Compound & Space group & System & Method & Remark & Softest optical mode frequency at q = 0 (negative if unstable) [cm^-1] \\
\hline
MoRe$_3$ & Pmm2, #25 & - & PBEsol & - & 88.90 \\
TiNbCN & P4/mmm & - & MACE-MPA-0 (machine-learned potential) & - & 168.6 \\
Ca$_2$ZrGeO$_6$ & Amm2, #38 & - & r2SCAN+rVV10 & - & 75.71 \\
ordered Zr$_{0.25}$Ti$_{0.75}$O$_2$ & Cmmm, #65 & +4.5% shear strain between [100] and [010] & LDA & - & -64.99 \\
MnFe & P4/mmm, #123 & +2.4% uniaxial strain along [001], other dimensions held & PBEsol & doubtful & 138.2 \\
B$_2$NSb & P$\bar{6}$m2, #187 & - & LDA & - & -359.5 \\
BaTiO3 & Amm2 & +1.2% biaxial strain in the (100) plane & rigid-ion Morse (force field) & doubtful & 188.6 \\
Cd$_2$PI & R3m, #160 & -1.5% biaxial strain in the (0001) plane, other dimensions held & PBE+D3(BJ) & - & 31.63 \\